Ge4S5 (Cmcm) was studied in r2SCAN+D4 with independent particles and HSE06's gap, where absorption reaches 1 per μm (remark: by direct transitions alone, 0.03 eV above the indirect gap), where its photon energy at which the absorption coefficient reaches 1 μm⁻¹ equals 1.84 eV. MnFe2TiO6 (R3) was studied in r2SCAN+U with independent particles and r2SCAN+U's gap, where absorption reaches 1 per μm (remark: by direct transitions alone, 0.05 eV above the indirect gap), where its photon energy at which the absorption coefficient reaches 1 μm⁻¹ equals 1.45 eV. KBeInSiS4 (C2) was studied in r2SCAN with independent particles and HSE06's gap, where absorption reaches 1 per μm (remark: by direct transitions alone, 0.27 eV above the indirect gap), where its photon energy at which the absorption coefficient reaches 1 μm⁻¹ equals 3.11 eV. Within r2SCAN with independent particles and HSE06's gap, where absorption reaches 1 per μm, CaNb2O6 (P-3) (gap: HSE06, wavelength: 589, thickness: 500) is found to have a photon energy at which the absorption coefficient reaches 1 μm⁻¹ of 5.42 eV. Within r2SCAN+rVV10 with independent particles and HSE06's gap, where absorption reaches 1 per μm, Na3Cu3SeS2 (Cmcm) is found to have a photon energy at which the absorption coefficient reaches 1 μm⁻¹ of 1.49 eV. Within r2SCAN with independent particles and HSE06's gap, where absorption reaches 1 per μm, Ga2Se5 (I4/m) (remark: by direct transitions alone, 0.12 eV above the indirect gap) is found to have a photon energy at which the absorption coefficient reaches 1 μm⁻¹ of 2.40 eV. Within r2SCAN with independent particles and HSE06's gap, where absorption reaches 1 per μm, RbTeO3 (I4mm) (gap: HSE06, wavelength: 589, thickness: 500) (remark: by direct transitions alone, 1.43 eV above the indirect gap) is found to have a photon energy at which the absorption coefficient reaches 1 μm⁻¹ of 2.58 eV. Y4Si3H4Br4F10 (P-1) was studied in r2SCAN with independent particles and HSE06's gap, where absorption reaches 1 per μm (remark: by direct transitions alone, 0.02 eV above the indirect gap), where its photon energy at which the absorption coefficient reaches 1 μm⁻¹ equals 3.19 eV. Within r2SCAN+rVV10 with independent particles and HSE06's gap, where absorption reaches 1 per μm, Ge7As7P24 (P-1) (gap: HSE06, wavelength: 589, thickness: 500) (remark: by direct transitions alone, 0.13 eV above the indirect gap) is found to have a photon energy at which the absorption coefficient reaches 1 μm⁻¹ of 0.79 eV. CaYFeO4 (Cmc21) (gap: G0W0, wavelength: 193, thickness: 500) was studied in r2SCAN+U with independent particles and G0W0's gap, where absorption reaches 1 per μm, where its photon energy at which the absorption coefficient reaches 1 μm⁻¹ equals 2.96 eV. Mg3As2I12 (P2/m) was studied in r2SCAN with independent particles and HSE06's gap, where absorption reaches 1 per μm, where its photon energy at which the absorption coefficient reaches 1 μm⁻¹ equals 2.96 eV. Dy2S3 (Pnma) (gap: G0W0, wavelength: 589, thickness: 500) was studied in r2SCAN with independent particles and G0W0's gap, where absorption reaches 1 per μm (remark: 0.55 eV above the gap), where its photon energy at which the absorption coefficient reaches 1 μm⁻¹ equals 2.47 eV.